{"compound": "amorphous InGaZnO4", "system": "O atom (bonded to 1 In and 3 Zn; 2.93 Å from the defect) at an O vacancy holding one H (charge -1; as H on metal; the missing O was bonded to 2 Ga and 1 Zn; nearest metals Zn at 1.6 Å, Ga at 1.8 Å, Ga at 1.9 Å, Zn at 3.2 Å and In at 3.3 Å)", "method": "DFT (r2SCAN)", "remark": "not checked against measurements; a learned potential made the glass; it may ionize in a larger cell; metals trap two of the electrons, and in HSE06 such forms are almost never as stable as charge +1; without the cell's charged background, about 0.2 eV higher per unit of positive charge; with the core hole its sign may differ", "O 1s BE shift (initial state only) vs. mean O BE of the defect-free film [eV]": 0.05, "defect-induced initial-state shift in the O 1s binding energy of the same atom [eV]": 0.01}